Simulation summary

CsNbO3 (cesium niobate) (space group P4mm, no. 99) | HSE06 hybrid DFT | lowest q = 0 optical phonon frequency ν_opt (minus sign if imaginary): 82.89 1/cm
La2InTe (space group P4/mmm, no. 123) | TM | formation energy per atom: -1.0 eV atom⁻¹